Calculated properties

| crystal | space group | case | theory | remark | result |
|---|---|---|---|---|---|
| SnSe2 | - | sheet | HSE | - | ionization potential (IP) 6.59 eV |
| CsTlClBr | P4mm | (110) surface, 6.9 Å film | GGA-PBE | - | electron affinity 1.60 eV |
| CuScAsCl | R3m | two-dimensional structure, thickness of 2 layers | r²SCAN | - | density of electronic states g(E) within roughly 0.2 eV on either side of the Fermi level 0.464 states/eV per atom; spin polarization near E_F 41.51 %; maximum local spin moment 0.293 μ_B |
| Y₂AlN₃ | Immm | - | GGA-PBE | - | G_H 88.69 GPa; Young's modulus (Voigt–Reuss–Hill average) 226.1 GPa |
| In₂Ga₂AlAs₅(112̄0) slab | R3m | 4.2 Å thick layer | LDA | - | electron affinity 3.81 eV |
| InAl2GaO6 | Cm | - | GGA-PBE | doubtful: it includes the strain energy of another functional's geometry | alloy formation enthalpy from the Cm parent compounds InGa₃O₆ and InAl₃O₆ -1.151 meV per atom |
| Ga3Al3N5P | P3m1 | O substituting for N (site 3 of 5), 1 in 15 | r²SCAN | - | unit-cell edge length a 3.268 Å; lattice parameter c 16.07 Å; average bond length at the dopant site (4 nearest neighbors) 2.034 Å; ΔV/V (per-atom volumes) 1.208 % |
| Pb₃S₂Te | P3̄m1 | Te-site As (As_Te), sublattice concentration 1/4 | GGA-PBE | doubtful | energy of substitution 1.36 eV |
| TaC | - | (001) film, about 11 Å thick, with Hf for the outermost Ta | GGA-PBE | - | theoretical band gap E_g 0.00 eV |
| Ti4CN3 | C2/m | (010) surface, 4.5 Å film | r²SCAN | doubtful | density of electronic states g(E) within roughly 0.2 eV on either side of the Fermi level 0.365 states/eV per atom |
| SiC | P3m1 | C-site N (N_C) (site 2 of 5), sublattice concentration 1/20 | PET-OMat-S (machine-learned potential) | - | energy of substitution -1.12 eV |
| SnBiSbTe₄ | C2/m | - | LDA | - | density of electronic states g(E) within roughly 0.4 eV on either side of the Fermi level 0.426 states/eV per atom |